Computed values

HSE06 on r2SCAN geometries gives As-site Si at a perfect 60° dislocation with As core in GaAs (#216) (Burgers vector 1/2⟨110⟩, line along ⟨110⟩, glide plane (111), core structure: glide set, with a 5/7 ring and a single period, one defect per 16.0 Å of line) (remark: the same calculation in r2SCAN missed its lab check in Si; includes the potential of a charged line, which depends on the cell) a binding energy to the dislocation (positive if they attract, Fermi level 0.17 eV above the valence band) of 1.84 eV and a binding energy to the dislocation (positive if they attract, Fermi level 1.08 eV above the valence band) of 0.28 eV.
dielectric-dependent r2SCAN hybrid on r2SCAN geometries gives Al interstitial at the perfect screw dislocation in Si (#227) (Burgers vector 1/2⟨110⟩, line along ⟨110⟩, core structure: glide set, reconstructed with a double period, one defect per 15.4 Å of line) (remark: the same calculation in r2SCAN missed its lab check) a binding energy to the dislocation (positive if they attract, Fermi level at mid-gap, charge 0 at the core and +1 in the bulk) of 1.42 eV.